1. amorphous Al33.3Mg14.3O28.8N23.6: r2SCAN meta-GGA (remark: a learned potential made the glass) static dielectric constant 9.998
2. amorphous germanium-sulfur (44 at.% Ge and 56 at.% S): r2SCAN meta-GGA (remark: a learned potential made the glass) static dielectric constant 12.623
3. amorphous germanium-arsenic-antimony-selenium (12 at.% Ge, 31 at.% As, 9 at.% Sb and 48 at.% Se): r2SCAN meta-GGA (remark: a learned potential made the glass) static dielectric constant 12.113
4. amorphous Si48Se32Te20: r2SCAN meta-GGA (remark: a learned potential made the glass) static dielectric constant 8.999
5. amorphous Zr-Ta-Al-O (cation ratio Zr:Ta:Al = 52:38:10): r2SCAN meta-GGA (remark: a learned potential made the glass) static dielectric constant 19.438
6. amorphous Sn-In-Si-O (cation ratio Sn:In:Si = 74:19:7): r2SCAN meta-GGA (remark: a learned potential made the glass) static dielectric constant 14.033
7. amorphous germanium-tellurium-selenium (18 at.% Ge, 58 at.% Te and 24 at.% Se): r2SCAN meta-GGA (remark: a learned potential made the glass) static dielectric constant 19.494
8. amorphous Si-Al-B-O (cation ratio Si:Al:B = 52:35:13): r2SCAN meta-GGA (remark: a learned potential made the glass) static dielectric constant 5.006
9. amorphous As49Sb16S22Se13: r2SCAN meta-GGA (remark: a learned potential made the glass) static dielectric constant 18.629
10. amorphous germanium-sulfur (26 at.% Ge and 74 at.% S): r2SCAN meta-GGA (remark: a learned potential made the glass) static dielectric constant 5.620
11. amorphous Si21.3Ca11.5B6Y3.8O35.1N22.4: r2SCAN meta-GGA (remark: a learned potential made the glass) static dielectric constant 9.547
12. amorphous Ti66Ta19Hf15 oxide: r2SCAN meta-GGA (remark: a learned potential made the glass) static dielectric constant 25.338